According to r2SCAN+rVV10, the reaction SiCl2(g) + H* → SiHCl2* (insertion in a surface bond) at a surface Si atom that is rebonded to a step on H-covered Si(001)-2×1 with rebonded SB steps (4.73 nm² cell) has a d(Si–Si) at the TS (bond formed) of 2.34 Å, a R(Si-H) in the transition-state geometry, new bond of 1.67 Å, a R(Si-H) in the transition-state geometry, bond broken of 1.79 Å and a minimum possible magnitude of the imaginary frequency at the saddle point of 275 cm-1.

At the r2SCAN+rVV10 level, the reaction SiH4(g) + H* → SiH3* + H2(g) (exchange with a surface group; the molecule's Si atom gives one of its own H atoms to the leaving group, and takes the surface's) at a surface Si atom on 4H-polytype SiC(0001) covered by H (0.98 nm² cell) (remark: the saddle covers only part of the step) shows a d(Si–Si) at the TS (bond formed) of 4.25 Å, a R(Si-H) in the transition-state geometry, new bond of 2.79 Å, a d(H–H) at the TS (bond formed) of 1.14 Å, a length of the shortest of 3 scissile Si–H bonds in the TS geometry of 1.49 Å, a TS bond length r(Si–H), longest of 3 bonds broken in the reaction of 1.64 Å and a minimum possible magnitude of the imaginary frequency at the saddle point of 1029 cm-1.

According to r2SCAN+rVV10, the reaction SiH4(g) → SiH3* + H* (dissociative adsorption) at the two atoms of one dimer (bare Si and bare Si) on clean Si(001)-(2×1) with one Ge atom in the nearest equivalent top-layer site not bonded to the reaction site (2.36 nm² cell) has a d(Si–Si) at the TS (bond formed) of 2.79 Å, a R(H-Si) in the transition-state geometry, new bond of 1.61 Å, a R(Si-H) in the transition-state geometry, bond broken of 1.71 Å and a minimum possible magnitude of the imaginary frequency at the saddle point of 172 cm-1.

According to r2SCAN+rVV10, the reaction SiHCl3(g) → SiHCl2* + Cl* (dissociative adsorption) at the two atoms of one dimer (bare Si and bare Si) on Si(001) 2×1 surface, H-terminated away from the reaction site, with one As atom in the nearest top-layer site of the same kind not bonded to the reaction site (no H on As, 2.36 nm² cell) has a d(Si–Si) at the TS (bond formed) of 3.08 Å, a R(Cl-Si) in the transition-state geometry, new bond of 2.40 Å, a R(Si-Cl) in the transition-state geometry, bond broken of 2.17 Å and a minimum possible magnitude of the imaginary frequency at the saddle point of 100 cm-1.